First-principles data

According to DFT-r2SCAN, the Fe-Pd-Pt compound FePd3Pt [Cm, #8] has a ΔHf of -0.2 eV atom⁻¹. When CdSiP2 (I-42d) is measured, the Debye temperature is 282 K (chalcopyrite). At the PET-OMAD-S (machine-learned potential) level, cadmium silicon diphosphide [I-42d, #122] shows a c44 of 49.70 GPa, a ν (Hill average) of 0.299, a polycrystalline longitudinal sound velocity of 5.728 km s⁻¹, an aggregate shear-wave velocity VS of 3.069 km s⁻¹ and a Debye temperature from elastic constants of 370.4 K. According to DFT-PBEsol, neutral C_i in Mg-Cu-Al compound MgCu6Al [P-6m2, #187] (vs. pure elements, 24 atoms/cell) has a formation enthalpy of 2.4 eV. At the r²SCAN+SOC level, Si_Ge (site 1 of 3) in rhodium germanide Rh5Ge7 [I4mm, #107] (1 in every 21 substituted) shows a DOS near EF (about ±0.4 eV) of 0.393 states/eV per atom.